DFT results

formula; space group; system; theory; remark; p-projected spin magnetization within the atom's PAW sphere [electrons]
monoclinic ZrO2; P21/c; Si on Zr's site next to a vacancy of O, charge +1, spin 1/2, on the O site with 3 Zr at a mean 2.09 Å, about C1 symmetry, nucleus: O with 4 Zr at 2.12 to 2.34 Å, 2.12 Å from the atom with the most spin; HSE06; this charge is never the stable one; 0.006